[r²SCAN+rVV10] GaCsO2 (space group I-42d): formation energy = -2.05 eV atom⁻¹
[PBEsol] CoCrErSi2 (space group P4/nmm): formation energy = -0.70 eV atom⁻¹
[r²SCAN+rVV10] Sn3CrP4 (space group P4/mmm): formation energy = -0.06 eV atom⁻¹
[r2SCAN] TiInO (space group P321): formation energy = -1.71 eV atom⁻¹
[r2SCAN] CrGaMnCoN4 (space group Pc): formation energy = -0.37 eV atom⁻¹
[r2SCAN] PdO2 (space group P42/mnm), no spin: formation energy = -0.40 eV atom⁻¹
[r2SCAN] Mn6WNb (space group P4/nmm): formation energy = 0.01 eV atom⁻¹
[r²SCAN+rVV10] VCuBiO6 (space group P21/m): formation energy = -1.43 eV atom⁻¹
[r²SCANh] SrCaFeNbO6 (space group C2/c): formation energy = -2.89 eV atom⁻¹
[r2SCAN] GaYSrTe4 (space group C2/m): formation energy = -1.32 eV atom⁻¹
[r²SCAN+rVV10] SnCuPt3Ge3 (space group Pm): formation energy = -0.33 eV atom⁻¹
[r²SCAN+rVV10] Sc3NaSb2O8 (space group P-3m1): formation energy = -2.60 eV atom⁻¹
[r²SCAN+rVV10] SnHfCuO5 (space group P212121): formation energy = -2.22 eV atom⁻¹
[r2SCAN] Y2Ca3Sb4 (space group Pnma): formation energy = -1.28 eV atom⁻¹
[r²SCAN+rVV10] Ta2Se5 (space group C2/m): formation energy = -0.79 eV atom⁻¹
[r2SCAN] Mo2SnBa2N4 (space group P21): formation energy = -0.65 eV atom⁻¹